Ca4CoCuAg2N2 (No. 139) by SevenNet-l3i5 (machine-learned potential) => VRH shear modulus G 34.59 GPa, Hill Young's modulus EH 87.32 GPa, C11 83.11 GPa, C12 33.23 GPa, C13 43.54 GPa, C33 184.3 GPa
Al4RhNi (No. 97) by PET-OMat-S (machine-learned potential) => VRH shear modulus G 45.10 GPa, Hill Young's modulus EH 116.1 GPa, C11 131.6 GPa, C12 101.8 GPa, C13 36.52 GPa, C33 204.3 GPa
Hf2Ru3Sn (No. 164) by PBEsol => VRH shear modulus G 115.0 GPa, Hill Young's modulus EH 293.3 GPa, C11 370.8 GPa, C12 141.7 GPa, C13 143.4 GPa
Sc2SnP (No. 166) by SevenNet-0 (machine-learned potential) => VRH shear modulus G 19.65 GPa, Hill Young's modulus EH 55.00 GPa, C11 106.8 GPa, C12 72.28 GPa, C13 80.21 GPa, C33 162.6 GPa